Calculations on Si: silicon with 2 Cu and 1 H added, in charge state −1, structure ef4358 with PBEsol yield an energy from the start of -0.21 eV.